Formula, Space group, Case, Method, Remark, Result
oxidation of the Si-Si linkage in SiH(SiH3)2-SiH3 (a molecular model of silicon) in aqueous media with H2O2 as the oxidant, -, "2 further explicit waters, etchant at 1 mol/L, multistep oxidation", ωB97M-V/SMD//B3LYP-D4, this method missed its lab check, Δ‡G at 25 °C (greatest increase from the reactants or any preceding local minimum) 129.5 kJ/mol; decadic logarithm of the Eyring–Polanyi rate per bond in s⁻¹ at 25 °C with etchant at 1 mol dm⁻³ -9.9; per-bond log_10(k_TST/L mol⁻¹ s⁻¹) at 25 °C in the dilute limit -9.9
*CH3C(CH)O → *CH3CCH + *O on NiAl(100) (Al-terminated), -, -, RPBE//rev-vdW-DF2, the surface itself rearranges, barrier height from the adsorbed reactant to the transition state 0.75 eV
rearranged form of amorphous SiO2 with F, -, "one impact of a neutral 50 eV Ar atom, incident along the normal, on a line that passes 0.81 Å from F at the top and 1.47 Å from Si 1.3 Å below the top, slab at 0 K", r2SCAN, "not checked against measurements; a longer run might end differently; one trajectory, not a mean; a learned potential made the glass", "irreversible energy change: relaxed slab with the Ar and all ejecta at rest, over the untouched slab and the free projectile 2.98 eV"
amorphous InGaZnO4 surface with 6.9 OH groups per nm², -, "band of the Ga-O stretch of OH bonded to Ga (one mode per cell) at the reacting site before the step O-SiH2(NEt2)* + H2O → O-SiH2(OH)* + HNEt2 (earlier: SiH2(NEt2)2 binds at O-H and loses NEt2 as HNEt2), 1.2 nm² cell", PBEsol, "such values missed their lab check in r2SCAN+rVV10; one small patch, and a learned potential made the glass", ω_harm 587 cm^-1
uncovered (111) face of iridium, -, "N atom (in C8H24N4Ta; bonded to 2 C and Ta, and to Ir of the surface; one of 2 alike) of the adsorbed product of the step Ta(NMe2)5 → Ta(NMe2)4* + NMe2*, coverage 0.98 per nm²", RPBE ΔSCF on r2SCAN+rVV10 geometries, not checked against measurements; the product may have lower forms, "core-level N 1s binding-energy shift (relative to N bonded to 2 C and Ta in gaseous Ta(NMe2)5, a mean over 5 such atoms, after adding the adsorbate-free surface's work function) 0.81 eV"
reaction MoO2(acac)2* → MoO(acac)2* + O* on Mo(110) precovered with 9.1 NH per nm², -, "1.75 nm² cell, acac: acetylacetonate", rev-vdW-DF2, "the layer has a lower arrangement that the search missed; the barrier may be too high, as the path starts above the reactants' lowest state; the layer rearranges into a higher form than its reference, and a lower one may exist", "Mo-O separation at the saddle point for the dissociating bond 2.90 angstrom; abs(ν_imag) at the TS, rigid slab 256 cm^-1; net adsorbate charge at the transition state from Bader analysis -2.49 e; ZPE correction to E_a,fwd -0.04 eV"
amorphous In-Ga oxide (In:Ga = 2:1), -, "Ga atom (bonded to 4 O; 3.10 Å from the defect) at interstitial H (charge -1; as H on metal; nearest metals In at 1.9 Å, In at 2.3 Å, Ga at 3.0 Å, Ga at 3.1 Å and In at 3.2 Å)", r2SCAN, "not checked against measurements; a learned potential made the glass; usually not the lowest form at this charge; without the cell's charged background, about 0.2 eV higher per unit of positive charge; with the core hole its sign may differ", initial-state Ga 1s binding energy relative to the average for gallium in the defect-free film 0.06 eV; initial-state Ga 1s core-level binding energy shift relative to the same atom in the defect-free structure -0.20 eV
amorphous In-Ga-Zn oxide (In:Ga:Zn = 1:1:4), -, "Ga atom (neighbours O at 1.83, 1.85 and 1.87 Å; H at 1.61 Å; nearest metal Zn at 2.97 Å; 1.61 Å from the defect) at an O vacancy holding one H (charge -1; as H on metal; the missing O was bonded to 1 In, 1 Ga and 2 Zn; nearest metals Ga at 1.9 Å, Zn at 2.1 Å, In at 2.4 Å, Zn at 2.6 Å and In at 3.3 Å)", r2SCAN, "not checked against measurements; a learned potential made the glass; it may ionize in a larger cell; metals trap two of the electrons, and in HSE06 such forms are almost never as stable as charge +1; without the cell's charged background, about 0.2 eV higher per unit of positive charge; with the core hole its sign may differ", initial-state Ga 1s binding energy relative to the average for gallium in the defect-free film 0.48 eV; initial-state Ga 1s core-level binding energy shift relative to the same atom in the defect-free structure 0.38 eV
"dangling bond on a germanium atom with two Ge and one O nearest neighbors, in the vicinity of the SiO2/Ge(001) interface", -, "0.6 Å into the Ge from interface 1, total charge +1, reaction: Ge-H → bare Ge + H in a nearby bond", r2SCAN, "one path at one site in one model; a carrier stays in the bands, so the reacting atoms have another charge; only H's modes are counted; not checked against measurements", "ZPE correction to the forward barrier (H) -0.066 eV; zero-point correction to the forward migration or reaction barrier for ²H -0.047 eV; zero-point shift of the backward barrier, protium -0.042 eV; ZPE correction to the reverse activation energy (D) -0.030 eV; zero-point energy of the products minus that of the reactants, with hydrogen -0.024 eV; ΔE_ZPE (reaction, D) -0.017 eV"
diamond-cubic germanium, "Fd-3m, cubic", "Cr_{Ge} center, at the measured lattice, charge 0, spin 1, about Td symmetry, nucleus: Ge with 4 Ge at 2.44 to 2.45 Å, 4.01 Å from the atom with the most spin, mean of 12 alike", PBEsol on HSE06 geometries, may be spin-contaminated, atomic spin population (Voronoi partitioning) -0.009 electrons
threefold-coordinated N with a dangling bond (bonded to three Ga) near Si₃N₄/GaN interfaces on polar GaN faces, -, "1.0 Å deep in GaN, interface 2, N-face (0001̄) GaN/Si₃N₄", TASK, one site in one model; a metastable level in HSE06; the defect moves or rebonds away from this site; a nearby site is lower; a lower state of another sort isn't counted; involves a charge at which the stack's own anions bond to each other; the same calculation in HSE06 failed its lab check on Si and SiC, "trap energy E_T − E_V for the +1/0 transition, with respect to the GaN valence band 1.07 eV"
amorphous GaZnO_x (Ga/Zn = 1/1), -, "O atom (bonded to 4 Zn at 1.90 to 1.98 Å), defect-free, quenched sample 4", HSE06 on r2SCAN geometries, such values missed their lab check; a learned potential made the glass, ¹⁷O quadrupole coupling constant (C_Q) -1.38 MHz
zinc-blende gallium monoarsenide, "F-43m, cubic", "Zn_{Ga}-Vac_{As} complex, charge +1, spin 1/2, about Cs symmetry, nucleus: As with 4 Ga at 2.45 to 2.47 Å, 2.45 Å from the atom with the most spin", DD-PBE0 on HSE06 geometries, this charge is never the stable one, ⁷⁵As nuclear quadrupole coupling constant 22.5 MHz; atomic spin population (Voronoi partitioning) 0.044 electrons
2H-tungsten(IV) selenide, -, "Re_{W}-H_{i} complex, 2H polytype, at the measured lattice, charge 0, C2v symmetry, atom: the defect's H, with 2 W as neighbours", r2SCAN, -, bond angle θ(W-H-W) 126 deg
monoclinic zirconium oxide, -, "F_{O}-Mg_{Zr} complex, charge -1, on the O site with 3 Zr at 2.05 to 2.16 Å", r2SCAN, such values missed their lab check, "initial-state O 1s core-level binding energy shift relative to the pristine crystal for an atom 3.2 Å from the defect center (higher value of 2 inequivalent site types at that distance) -0.11 eV; O 1s E_B(defective) − E_B(pristine) in the initial-state picture for an atom 3.3 Å from the defect centre -0.08 eV; O 1s E_B(defective) − E_B(pristine) in the initial-state picture for an atom 3.5 Å from the defect centre -0.14 eV; initial-state O 1s core-level binding-energy shift relative to the perfect crystal, averaged over 2 atoms 3.6 Å from the defect center -0.06 eV; O 1s E_B(defective) − E_B(pristine) in the initial-state picture for an atom 3.7 Å from the defect centre -0.08 eV"
gaseous Cu(acac)(py), -, name: (acetylacetonato)(pyridine)copper, B2GP-PLYP-D3(BJ)//ωB97X-D3(BJ), not checked against measurements; the double hybrid and the other functionals disagree, VIE 7.47 eV; adiabatic ionisation energy 6.96 eV